Computed values

| formula | case | theory | remark | result |
|---|---|---|---|---|
| supported Sn4 cluster on the bare (10-10) facet of ZnO in the wurtzite (B4) structure | lowest-energy structure found, unreacted with the surface | DFT (PBEsol) | the same calculation in r2SCAN+rVV10 missed its lab check | ΔE of fission into supported clusters of size 2 and 2 1.29 eV |
| additional nickel atom in the amorphous Al2SiO5 matrix | q = +1, midgap Fermi level, mean over the most stable site in each supercell | DD-PBE0 on r2SCAN geometries | not checked against measurements; a learned potential made the glass | solution energy with a gas-phase Ni atom as reference -2.93 eV |